Computed values

NaSnP in R3m, no. 160 by r²SCAN+rVV10 => mean atomic volume 25.6 Å³/atom
CsLa3SnTe3 in P21/m, no. 11 by r²SCAN+rVV10 => mean atomic volume 38.9 Å³/atom
NaLi8Sb3 in P-3m1, no. 164 by optB86b-vdW => mean atomic volume 18.1 Å³/atom
Cs3LiMgGaAs3 in Aem2 by HSE06+D3 => mean atomic volume 27.7 Å³/atom